Computed values

rev-vdW-DF2 run on bare anatase TiO2(101), ordered monolayer of the alcohol C12H26O (R-OH → RO* + H*, R = dodecyl, H* on a surface anion), 3.45 molecules per nm², 2 per cell (remark: this kind of calculation missed its lab check; such changes were mostly too negative; protons moved, so the layer isn't quite the equation's product) finished: surface-dipole contribution to the work function change on coating (vacuum-level step, no band bending) = -1.78 eV
BEEF-vdW on rev-vdW-DF2 geometries run on (110) face of bare tungsten, ordered monolayer of the alkyne C6H10 (R-C≡CH → RCC* + ½ H2, R = butyl), 3.54 molecules per nm², 1 per cell (remark: this kind of calculation missed its lab check; such changes were mostly too negative) finished: work function change upon coating = -1.01 eV